DFT results

## HfZr3N4 [C2/m], neutral Hf vacancy, 32-atom cell
r²SCAN results
density of electronic states g(E) within roughly 0.4 eV on either side of the Fermi level: 0.260 states/eV per atom